Relaxed structures from a DFT study of these cases:
- C on O's site with added H near the interface of amorphous Al2O3 on amorphous In3GaZn2O8
- C on O's site near the interface of amorphous Al2O3 on amorphous In3GaZn2O8

They can include metastable forms and reference structures, such as a clean host or a free molecule. Learned potentials proposed many of the starting structures, and made any amorphous part.

A periodic cell (Al52CGa10HIn30O157Zn20, charge +5), relaxed in r2SCAN:
271
Lattice="11 0 0 0 11 0 0 0 26.1985" pbc="T T T"
O 7.545 9.477 0.282
O 0.259 10.037 0.319
In 8.231 3.468 0.479
O 5.584 7.193 0.642
Zn 3.51 0.388 0.737
In 2.596 3.815 0.654
Zn 6.853 0.204 0.808
Ga 5.786 5.315 1.042
O 9.276 5.099 1.101
In 3.512 7.49 1.097
In 9.382 9.087 1.123
O 6.012 3.184 1.174
O 1.352 7.72 1.173
O 3.912 5.26 1.436
In 0.113 6.038 1.386
Zn 0.069 2.56 1.688
O 3.281 9.718 1.738
O 9.227 2.235 1.83
O 3.321 2.07 1.916
Zn 1.359 9.645 1.984
O 1.107 4.081 2.298
O 9.518 7.461 2.437
O 5.877 0.123 2.506
O 0.883 0.867 2.583
O 8.913 10.489 2.699
In 5.369 2.141 2.826
O 6.58 5.655 2.791
Zn 8.521 5.711 2.763
O 4.039 7.336 3.178
Zn 4.219 5.25 3.402
Ga 10.401 0.153 3.535
Ga 2.37 1.573 3.464
In 4.406 9.565 3.505
O 0.287 9.466 3.644
Zn 9.002 2.722 3.663
O 0.652 6.563 3.73
O 7.247 1.984 3.95
O 9.601 4.513 4.146
Ga 10.259 7.775 4.14
O 4.774 3.574 4.246
In 7.379 10.75 4.227
O 3.593 0.442 4.307
Zn 2.428 7.203 4.296
O 6.217 9.016 4.306
In 0.768 4.51 4.362
In 6.472 6.974 4.526
O 10.175 1.49 4.778
O 1.839 2.636 4.91
O 2.724 5.366 4.86
O 8.595 7.16 5.04
O 3.081 8.805 5.258
Zn 1.303 9.513 5.3
In 6.526 2.829 5.678
O 6.931 4.936 5.698
O 8.879 10.234 5.768
O 10.927 8.15 5.931
Zn 4.418 0.534 6.032
In 3.391 3.865 6.009
O 6.422 0.546 6.058
In 9 5.079 6.085
O 5.321 7.034 6.296
Zn 1.362 1.611 6.548
O 0.226 4.776 6.642
In 9.524 0.976 6.722
O 4.696 2.401 6.656
O 1.02 10.726 6.731
O 8.433 2.929 6.82
In 8.921 8.462 6.894
Zn 0.467 6.661 7.045
In 4.035 8.371 7.127
Zn 5.922 5.506 7.242
O 9.408 6.486 7.633
O 2.283 2.97 7.662
O 4.337 10.458 7.712
O 1.901 7.808 7.865
O 4.25 4.799 8.047
O 0.001 1.756 8.123
O 7.206 8.859 8.081
Ga 0.956 9.461 8.078
In 6.512 10.867 8.065
O 8.461 0.669 8.575
In 0.483 3.774 8.557
In 4.135 2.666 8.664
O 10.255 9.101 8.703
In 7.849 2.863 8.845
O 6.915 4.849 8.876
O 6.002 1.79 9.04
Zn 8.58 5.818 9.216
O 4.368 8.133 9.281
Zn 1.171 0.984 9.588
O 9.581 4.111 9.621
O 1.787 10.12 9.586
Zn 2.456 7.469 9.732
In 4.99 5.374 9.918
In 3.867 10.287 9.889
In 6.639 8.335 9.992
O 3.003 1.495 10.197
Ga 10.245 8.214 10.35
O 6.02 10.34 10.308
O 1.498 4.037 10.438
O 8.616 7.307 10.447
In 9.181 0.298 10.465
O 4.664 3.481 10.705
O 0.729 7.195 10.727
O 10.856 1.484 10.98
Zn 5.992 1.901 11.033
O 8.004 2.047 10.964
O 3.327 6.266 11.057
O 6.165 6.571 11.098
Ga 2.933 3.081 11.257
O 9.788 9.622 11.502
In 9.303 3.532 11.62
In 1.515 5.576 11.932
O 3.789 9.513 11.908
Zn 7.988 6.672 12.237
In 4.627 7.484 12.233
Zn 5.648 10.359 12.625
O 5.363 1.229 12.697
O 6.344 8.581 12.684
Ga 0.184 1.465 12.781
O 8.189 4.813 12.778
O 2.676 3.901 12.89
O 2.044 0.652 13.011
O 10.692 3.219 13.136
In 2.451 9.3 13.421
Ga 9.88 9.392 13.438
O 10.043 0.33 13.546
O 8.816 7.819 13.542
O 0.394 5.791 13.704
O 3.382 7.421 13.827
O 0.567 8.643 13.877
C 2.298 1.264 14.116
O 5.805 3.772 14.136
Ga 6.067 1.915 14.238
Zn 3.986 4.274 14.216
Al 7.61 4.201 14.371
O 7.863 2.348 14.465
Al 10.825 4.325 14.527
H 3.279 1.167 14.59
O 1.373 1.915 14.626
In 7.19 8.544 14.648
O 6.391 10.487 14.671
Al 0.574 7.133 14.857
O 9.228 9.745 15.249
In 9.09 0.877 15.379
O 9.287 4.436 15.396
O 7.201 5.679 15.388
O 3.012 9.409 15.457
O 4.033 5.657 15.711
Al 3.615 7.554 15.688
O 5.254 1.5 15.924
O 1.919 6.814 15.913
O 5.564 7.633 15.885
O 0.837 4.224 15.981
O 10.231 7.127 16.001
O 3.066 3.353 16.222
Al 8.738 6.153 16.249
Al 6.085 10.975 16.33
Al 2.394 5.103 16.43
Al 5.686 5.777 16.37
O 10.406 2.119 16.542
Al 1.314 2.511 16.533
Al 9.775 8.771 16.618
Al 1.987 10.236 16.573
O 2.062 0.935 16.84
O 8.095 7.979 16.76
O 7.735 0.281 16.907
Al 4.535 2.751 16.99
O 0.386 9.575 16.963
Al 9.458 3.506 17.23
O 5.64 4.115 17.204
O 5.438 9.712 17.364
Al 6.457 8.129 17.512
O 8.736 5.132 17.715
O 3.722 7.658 17.746
O 7.867 2.805 17.802
O 6.422 6.313 18.009
Al 7.09 4.4 18.198
O 2.291 5.234 18.208
O 2.64 10.096 18.253
Al 7.768 1.165 18.423
Al 4.124 9.225 18.428
O 4.139 1.94 18.486
O 1.376 2.609 18.503
Al 2.497 1.064 18.73
Al 0.808 9.538 18.753
Al 2.603 6.842 18.871
O 10.166 3.462 18.972
O 1.233 7.896 19.138
O 10.052 9.06 19.142
O 6.338 0.526 19.203
Al 1.079 4.319 19.209
O 6.718 8.484 19.25
O 9.269 0.839 19.303
O 0.802 0.231 19.384
Al 10.804 1.823 19.388
O 10.982 5.685 19.445
Al 7.112 6.76 19.742
O 7.389 4.68 19.92
Al 9.331 4.989 19.859
Al 10.57 7.373 19.9
O 8.841 6.774 19.97
Al 4.977 1.487 20.05
O 4.468 9.277 20.177
Al 9.371 10.304 20.22
O 3.213 0.834 20.443
Al 6.289 9.931 20.363
O 3.378 6.678 20.452
O 1.854 4.216 20.858
O 5.857 6.343 20.919
O 5.843 2.771 21.008
O 0.432 1.928 21.075
O 7.898 10.2 21.073
Al 0.953 0.194 21.343
Al 4.765 7.706 21.321
O 5.449 0.306 21.423
Al 6.059 4.583 21.384
O 1.979 9.718 21.392
Al 3.694 10.393 21.525
O 9.756 4.602 21.558
Al 2.9 5.454 21.632
O 0.028 7.427 21.605
O 10.396 10.386 21.604
O 6.13 8.745 21.967
Al 1.302 3.031 22.087
O 4.304 4.546 22.235
Al 6.467 1.614 22.358
Al 1.6 8.128 22.356
Al 0.003 5.735 22.48
O 3.544 8.24 22.557
O 8.131 2.265 22.709
O 1.787 6.268 22.721
Al 7.508 9.556 22.69
O 7.123 4.821 22.857
O 2.693 2.413 23.043
Al 8.77 4.087 22.965
O 0.975 0.42 23.18
O 0.529 4.004 23.29
O 3.854 10.859 23.322
Al 10.482 10.083 23.354
Al 4.09 3.369 23.548
O 8.987 8.959 23.466
O 6.932 0.059 23.554
O 5.529 2.341 23.721
O 9.732 5.88 23.728
O 0.718 8.835 23.849
Al 2.511 0.826 23.851
O 4.963 6.437 24.082
Al 6.522 5.772 24.248
Al 4.089 7.902 24.204
Al 8.57 1.567 24.302
Al 5.318 10.799 24.348
Al 9.227 7.409 24.391
O 9.872 0.365 24.569
O 9.295 3.355 24.623
O 7.52 7.157 24.806
O 5.327 9.095 24.819
Al 0.033 3.837 24.964
O 3.993 3.385 25.333
O 2.769 8.035 25.347
O 2.188 0.544 25.523
Al 0.397 0.606 25.591
Al 5.658 2.56 25.616
O 6.603 4.64 25.617
Al 0.979 8.391 25.616
O 7.44 1.753 25.684
O 10.243 7.729 25.807
Al 6.522 8.232 25.811
O 5.123 0.747 25.856
O 0.388 2.349 25.935
O 1.009 4.947 25.938

A periodic cell (Al52CGa10HIn30O157Zn20, charge +7), relaxed in r2SCAN:
271
Lattice="11 0 0 0 11 0 0 0 26.1985" pbc="T T T"
O 0.37 10.052 0.281
In 8.286 3.487 0.428
O 7.577 9.439 0.361
In 2.598 3.829 0.574
O 5.603 7.154 0.647
Zn 6.87 0.189 0.804
Zn 3.571 0.38 0.791
O 9.157 5.217 1.042
Ga 5.82 5.283 1.039
In 0.034 6.072 1.135
In 3.54 7.455 1.129
O 6.042 3.226 1.166
O 1.393 7.695 1.243
In 9.452 9.118 1.151
O 3.925 5.236 1.411
Zn 0.092 2.607 1.575
O 9.26 2.314 1.84
O 3.289 9.706 1.773
O 3.328 2.126 1.919
Zn 1.362 9.664 2.003
O 1.02 4.242 2.23
O 5.81 0.134 2.512
O 0.84 0.936 2.518
O 9.743 7.483 2.503
O 8.935 10.511 2.688
In 5.4 2.176 2.767
O 6.611 5.634 2.783
Zn 8.555 5.833 2.777
O 4.072 7.293 3.212
Ga 2.298 1.687 3.399
Zn 4.171 5.178 3.356
Ga 10.395 0.246 3.496
In 4.429 9.542 3.504
Zn 8.987 2.812 3.651
O 0.324 9.571 3.768
O 7.267 2.005 3.917
O 9.56 4.597 4.149
In 7.319 10.758 4.142
O 4.721 3.506 4.229
O 6.248 8.963 4.224
O 3.171 0.33 4.346
In 0.702 4.608 4.285
Ga 10.245 7.977 4.268
Zn 2.538 7.235 4.432
O 0.635 6.759 4.53
In 6.365 6.924 4.505
O 10.203 1.544 4.791
O 1.747 2.751 4.824
O 2.729 5.336 4.766
O 8.586 7.261 4.999
Zn 1.683 10.033 5.112
O 3.183 8.86 5.26
In 6.399 2.889 5.573
O 6.825 5.002 5.662
O 6.108 0.526 5.806
O 8.658 10.285 5.751
Zn 4.15 0.611 5.974
In 3.275 3.893 6.038
In 8.906 5.163 6.086
O 5.211 7.005 6.313
Zn 1.096 1.709 6.38
O 10.701 8.416 6.372
In 9.334 1.037 6.628
O 4.601 2.422 6.65
Zn 0.625 6.706 6.63
O 8.246 2.953 6.742
O 0.061 4.858 6.699
O 1.069 10.818 6.729
In 8.605 8.478 6.869
In 4.019 8.412 7.157
Zn 5.804 5.47 7.258
O 2.101 2.932 7.585
O 8.862 6.532 7.665
O 1.92 7.789 7.723
O 4.132 10.52 7.726
Ga 0.604 9.336 7.782
In 6.292 10.924 7.783
O 6.808 8.915 7.941
O 4.062 4.767 8.02
O 10.77 1.772 8.073
O 8.194 0.685 8.364
In 0.322 3.774 8.519
In 3.922 2.552 8.623
In 7.646 2.777 8.766
O 9.825 9.322 8.817
O 6.652 4.674 8.912
O 5.746 1.575 9.066
Zn 8.306 5.679 9.244
Zn 0.908 0.809 9.299
O 4.237 8.295 9.372
O 9.4 4.043 9.53
O 1.354 9.899 9.463
Zn 2.269 7.324 9.551
In 3.393 10.226 9.805
In 4.739 5.195 9.939
In 6.464 8.3 9.872
O 2.744 1.275 10.047
Ga 9.986 7.995 10.076
In 8.712 10.978 10.235
O 1.561 3.835 10.32
O 0.42 6.918 10.303
O 8.357 7.255 10.435
O 4.441 3.293 10.685
O 7.842 1.952 10.809
O 6.901 10.132 10.782
O 5.859 6.565 10.934
O 10.612 0.947 10.955
Zn 5.856 1.823 11.027
O 3.018 6.201 11.005
Ga 2.758 2.744 11.254
H 10.937 9.735 11.336
In 8.961 3.469 11.549
In 1.07 5.427 11.622
O 10.054 9.384 11.566
O 3.656 9.556 11.834
In 4.352 7.441 12.13
C 10.852 0.968 12.237
Zn 7.582 6.683 12.197
O 10.745 3.864 12.354
O 1.115 0.796 12.592
O 7.76 4.792 12.561
Zn 5.972 10.259 12.614
O 5.382 1.086 12.698
O 6.131 8.3 12.787
O 9.928 1.114 13.058
O 2.898 2.943 13.093
Ga 9.898 8.965 13.439
O 8.649 7.675 13.538
In 2.549 9.341 13.517
O 0.756 5.768 13.714
O 0.66 8.542 13.811
O 3.374 7.435 13.92
Ga 1.753 1.863 14.024
Al 10.79 4.325 14.038
O 5.683 3.787 14.144
Ga 5.973 1.947 14.192
Al 7.493 4.274 14.249
O 7.796 2.428 14.376
Zn 3.859 4.157 14.443
O 6.509 10.418 14.638
In 6.985 8.364 14.675
O 0.711 3.092 14.806
O 9.315 4.649 14.875
Al 0.729 7.083 14.864
O 9.564 10.025 14.924
In 9.098 1.079 15.303
O 7.173 5.734 15.339
O 2.949 9.357 15.531
O 1.76 0.961 15.647
O 3.997 5.629 15.848
O 10.207 7.267 15.798
Al 3.589 7.532 15.802
O 5.28 1.506 15.927
Al 8.883 6.032 15.957
O 5.502 7.611 16
O 1.889 6.764 16.091
O 2.975 3.352 16.274
Al 6.194 10.995 16.277
Al 5.7 5.781 16.427
Al 9.752 8.939 16.361
Al 1.891 10.397 16.416
Al 1.113 2.581 16.558
O 8.069 8.337 16.612
O 10.323 2.051 16.699
Al 2.342 5.106 16.69
O 7.841 0.349 16.847
Al 4.556 2.761 17.023
O 0.321 9.706 16.983
O 0.634 4.293 17.106
O 5.72 4.101 17.219
O 5.517 9.782 17.344
Al 9.737 3.552 17.487
O 8.845 5.113 17.473
Al 6.518 8.207 17.536
O 3.67 7.853 17.776
O 8.045 2.84 17.918
O 6.561 6.352 17.985
O 2.749 10.556 17.981
Al 7.239 4.417 18.143
Al 4.111 9.451 18.346
Al 7.895 1.174 18.42
O 1.409 2.25 18.407
O 2.519 5.323 18.421
O 4.173 1.971 18.536
Al 0.658 9.572 18.752
Al 2.601 1.073 19.015
Al 2.671 6.988 18.954
Al 1.043 4.432 19.06
O 6.445 0.547 19.203
O 10.319 3.453 19.215
O 1.288 8.028 19.19
O 6.784 8.508 19.268
O 10.038 9.073 19.302
O 9.359 0.817 19.37
Al 10.909 1.749 19.492
O 10.977 5.774 19.473
O 0.886 0.112 19.584
Al 7.172 6.777 19.739
O 7.507 4.721 19.88
Al 9.392 5.042 20.047
Al 10.587 7.432 19.995
Al 5.104 1.502 20.063
O 8.872 6.805 20.096
O 4.479 9.377 20.12
Al 6.343 9.944 20.358
Al 9.411 10.33 20.355
O 3.425 6.776 20.52
O 3.364 0.869 20.579
O 1.872 4.22 20.77
O 5.902 6.346 20.896
O 5.94 2.794 21.003
O 7.923 10.201 21.145
O 0.536 1.865 21.176
Al 4.806 7.708 21.338
Al 6.102 4.6 21.36
O 5.56 0.316 21.452
Al 0.953 0.156 21.561
Al 2.934 5.447 21.574
O 2.051 9.781 21.592
Al 3.787 10.382 21.614
O 9.786 4.636 21.701
O 0.096 7.433 21.683
O 10.393 10.397 21.78
Al 1.416 3.062 22.047
O 6.136 8.761 21.963
O 4.345 4.544 22.182
Al 6.503 1.62 22.353
Al 1.676 8.129 22.426
Al 0.102 5.738 22.579
O 3.626 8.294 22.598
O 8.177 2.183 22.697
O 1.892 6.267 22.733
Al 7.512 9.526 22.731
O 7.172 4.797 22.838
O 2.778 2.401 23.008
Al 8.746 3.933 22.951
O 0.653 4.01 23.257
O 1.001 0.438 23.446
O 3.956 10.888 23.387
Al 4.15 3.388 23.517
O 8.961 8.866 23.529
Al 10.422 9.966 23.484
O 7.021 0.051 23.641
O 5.593 2.361 23.717
Al 2.632 0.877 23.92
O 9.965 5.868 23.931
O 0.735 8.793 23.913
O 5.022 6.435 24.05
Al 6.561 5.739 24.236
Al 4.157 7.9 24.233
Al 8.514 1.419 24.306
Al 5.393 10.794 24.42
Al 9.276 7.348 24.476
O 9.829 0.273 24.637
O 9.309 3.321 24.589
O 5.416 9.078 24.848
Al 0.034 3.869 24.875
O 7.574 7.075 24.877
O 4.024 3.393 25.299
Al 0.5 0.624 25.419
O 2.833 8.041 25.384
O 2.308 0.648 25.597
Al 5.707 2.615 25.602
O 6.591 4.567 25.564
O 7.469 1.751 25.719
Al 1.058 8.431 25.666
O 5.182 0.768 25.901
O 0.418 2.373 25.851
O 1.044 4.954 25.852
O 10.29 7.742 25.89
Al 6.581 8.188 25.853

A periodic cell (Al52CGa10HIn30O157Zn20, charge +7), relaxed in r2SCAN:
271
Lattice="11 0 0 0 11 0 0 0 26.1985" pbc="T T T"
O 0.355 10.03 0.276
In 8.283 3.471 0.448
O 7.577 9.438 0.363
In 2.602 3.819 0.601
O 5.6 7.156 0.659
Zn 6.87 0.19 0.795
Zn 3.574 0.368 0.786
O 9.141 5.208 1.05
Ga 5.824 5.284 1.04
In 0.021 6.053 1.134
In 3.529 7.436 1.117
O 6.051 3.22 1.174
O 1.382 7.671 1.225
In 9.447 9.095 1.157
O 3.933 5.224 1.423
Zn 0.103 2.548 1.581
O 9.266 2.274 1.832
O 3.299 9.687 1.759
O 3.35 2.097 1.934
Zn 1.375 9.643 1.981
O 1.038 4.185 2.219
O 5.836 0.106 2.517
O 0.87 0.909 2.542
O 9.745 7.465 2.502
O 8.963 10.467 2.727
In 5.425 2.151 2.771
O 6.602 5.628 2.8
Zn 8.558 5.809 2.794
O 4.077 7.289 3.194
Ga 2.34 1.641 3.422
Zn 4.24 5.167 3.368
Ga 10.433 0.198 3.522
In 4.456 9.508 3.48
Zn 9.012 2.74 3.658
O 0.37 9.53 3.744
O 7.281 1.961 3.925
O 9.585 4.538 4.111
O 4.756 3.475 4.242
In 7.354 10.728 4.176
In 0.735 4.546 4.272
Ga 10.28 7.938 4.269
O 6.258 8.953 4.257
O 3.23 0.283 4.358
Zn 2.55 7.205 4.402
O 0.664 6.691 4.454
In 6.411 6.915 4.532
O 10.202 1.483 4.816
O 2.766 5.308 4.762
O 1.788 2.698 4.858
O 8.6 7.198 4.989
Zn 1.728 9.977 5.087
O 3.223 8.806 5.276
In 6.425 2.808 5.607
O 6.85 4.915 5.668
O 8.666 10.225 5.818
O 6.192 0.517 5.879
Zn 4.225 0.518 5.994
In 3.324 3.875 6.029
In 8.926 5.107 6.03
O 5.279 6.957 6.34
O 10.764 8.359 6.253
Zn 1.2 1.649 6.427
O 4.571 2.353 6.639
O 0.092 4.803 6.61
Zn 0.672 6.651 6.569
In 9.4 0.944 6.688
O 1.105 10.759 6.699
O 8.306 2.873 6.768
In 8.702 8.405 6.92
In 4.052 8.344 7.166
Zn 5.912 5.436 7.284
O 2.124 2.986 7.643
O 8.93 6.431 7.62
O 1.94 7.699 7.706
Ga 0.667 9.253 7.741
O 4.247 10.453 7.744
In 6.409 10.869 7.851
O 4.165 4.718 8.032
O 6.897 8.849 7.982
O 10.864 1.69 8.085
In 0.274 3.719 8.404
O 8.305 0.636 8.501
In 3.975 2.548 8.623
O 9.983 9.179 8.711
In 7.713 2.759 8.781
O 5.824 1.615 9.029
O 6.761 4.684 8.964
Zn 8.425 5.714 9.269
Zn 0.933 0.683 9.369
O 4.257 8.218 9.385
O 1.511 9.831 9.394
O 9.49 4.017 9.556
Zn 2.264 7.432 9.597
In 3.52 10.206 9.799
In 4.826 5.215 9.935
In 6.518 8.291 9.917
O 2.839 1.245 10.077
Ga 10.06 8.204 10.263
O 8.441 7.276 10.449
In 8.65 0.006 10.459
O 0.492 7.082 10.5
O 1.506 3.678 10.554
O 4.49 3.313 10.679
O 6.665 10.244 10.676
O 7.858 1.973 10.88
O 10.723 1.052 10.987
Zn 5.892 1.778 10.993
O 3.06 6.166 11.003
O 5.911 6.564 10.989
H 0.728 3.385 11.09
Ga 2.959 2.604 11.369
In 8.953 3.509 11.584
O 9.736 9.551 11.574
In 1.169 5.612 11.773
O 3.691 9.569 11.857
Zn 7.657 6.709 12.214
In 4.386 7.442 12.15
C 10.935 0.954 12.258
O 10.766 3.968 12.33
O 7.745 4.808 12.569
Zn 5.762 10.283 12.581
O 1.187 0.702 12.655
O 5.273 1.144 12.663
O 6.143 8.373 12.765
O 10.009 1.14 13.073
O 2.916 2.915 13.165
Ga 9.796 9.046 13.347
In 2.412 9.325 13.429
O 8.633 7.657 13.621
O 0.769 5.757 13.824
O 0.547 8.518 13.766
O 3.302 7.435 13.87
Ga 1.77 1.82 14.076
O 5.665 3.776 14.128
Al 10.783 4.318 14.061
Ga 5.946 1.926 14.182
Al 7.453 4.27 14.248
O 7.775 2.421 14.337
Zn 3.862 4.165 14.486
O 6.428 10.514 14.618
In 6.963 8.464 14.664
O 0.672 3.046 14.785
O 9.29 4.646 14.86
Al 0.656 7.129 14.909
O 9.506 10.047 14.901
In 9.077 1.094 15.299
O 7.137 5.719 15.341
O 2.886 9.374 15.455
O 1.755 0.985 15.713
O 3.961 5.669 15.832
Al 3.55 7.57 15.765
O 5.237 1.549 15.93
Al 8.843 6.034 15.933
O 10.156 7.277 15.855
O 5.47 7.648 15.957
O 1.858 6.822 16.103
Al 6.148 0.042 16.285
O 2.942 3.39 16.271
Al 9.703 8.969 16.342
Al 5.667 5.821 16.417
Al 1.87 10.392 16.409
Al 1.081 2.6 16.566
O 8.01 8.419 16.6
O 10.291 2.068 16.706
Al 2.3 5.147 16.677
O 7.803 0.383 16.838
Al 4.517 2.796 17.032
O 0.285 9.723 16.963
O 0.599 4.318 17.073
O 5.674 4.14 17.221
O 5.472 9.813 17.332
Al 9.698 3.571 17.482
O 8.808 5.13 17.458
Al 6.477 8.244 17.523
O 3.652 7.877 17.763
O 8.005 2.863 17.911
O 6.529 6.394 17.966
O 2.717 10.563 17.977
Al 7.202 4.443 18.131
Al 7.866 1.198 18.416
O 1.385 2.295 18.418
O 2.486 5.343 18.408
Al 4.082 9.47 18.35
O 4.141 1.993 18.537
Al 0.628 9.595 18.735
Al 2.643 7.009 18.938
Al 2.568 1.092 19.012
Al 1.018 4.444 19.055
O 6.414 0.57 19.193
O 10.289 3.474 19.202
O 1.263 8.053 19.173
O 6.748 8.537 19.258
O 10.012 9.097 19.294
O 9.33 0.841 19.368
Al 10.879 1.774 19.495
O 10.951 5.794 19.452
O 0.86 0.137 19.57
Al 7.144 6.806 19.726
O 7.477 4.753 19.864
Al 9.365 5.065 20.029
Al 10.564 7.452 19.979
Al 5.08 1.531 20.064
O 8.847 6.83 20.081
O 4.45 9.399 20.12
Al 9.388 10.351 20.349
Al 6.317 9.971 20.353
O 3.394 6.794 20.507
O 3.335 0.893 20.576
O 1.847 4.237 20.767
O 5.877 6.371 20.887
O 5.926 2.82 21
O 7.9 10.218 21.137
O 0.515 1.88 21.175
Al 4.777 7.732 21.323
O 5.541 0.347 21.444
Al 6.088 4.625 21.36
Al 0.935 0.171 21.563
Al 2.911 5.465 21.568
O 2.036 9.796 21.585
Al 3.768 10.412 21.606
O 9.779 4.639 21.669
O 0.077 7.449 21.667
O 10.374 10.412 21.774
Al 1.396 3.077 22.046
O 6.103 8.786 21.956
O 4.324 4.565 22.181
Al 6.499 1.649 22.356
Al 1.657 8.139 22.416
Al 0.07 5.747 22.559
O 3.599 8.287 22.596
O 8.167 2.231 22.711
O 1.857 6.272 22.728
Al 7.484 9.543 22.722
O 7.158 4.828 22.837
O 2.759 2.425 23.015
Al 8.761 4.008 22.982
O 0.619 4.016 23.259
O 0.997 0.453 23.439
O 3.946 10.901 23.378
Al 4.135 3.412 23.523
O 8.929 8.869 23.517
Al 10.388 9.96 23.472
O 7 0.066 23.625
O 5.578 2.384 23.716
Al 2.626 0.891 23.919
O 9.86 5.86 23.86
O 0.71 8.799 23.902
O 4.992 6.43 24.075
Al 6.538 5.746 24.244
Al 4.14 7.904 24.229
Al 8.528 1.456 24.302
Al 5.382 10.802 24.413
Al 9.238 7.348 24.461
O 9.819 0.272 24.623
O 9.318 3.318 24.61
O 5.399 9.085 24.848
Al 0.055 3.808 24.889
O 7.545 7.084 24.883
O 4.01 3.391 25.31
Al 0.5 0.589 25.404
O 2.814 8.037 25.375
O 2.308 0.609 25.59
Al 5.704 2.622 25.6
O 6.582 4.566 25.565
O 7.465 1.753 25.712
Al 1.038 8.414 25.652
O 5.18 0.772 25.896
O 0.43 2.329 25.855
O 1.029 4.928 25.855
O 10.275 7.716 25.868
Al 6.564 8.198 25.859
